Computed values

| Crystal | System | Functional | Remark | Adsorption energy (negative if bound) [eV] |
|---|---|---|---|---|
| SiH2Cl2 on Cl-terminated Si(111), all top-layer Si dangling bonds capped by Cl | coverage 0.87 per nm², intact | HSE06-D3//r2SCAN+rVV10 | not checked against measurements | -0.31 |